Q: What does r²SCAN give for Ag2Nb3TeS6 in Amm2?
A: The ΔHf is -0.97 eV per atom.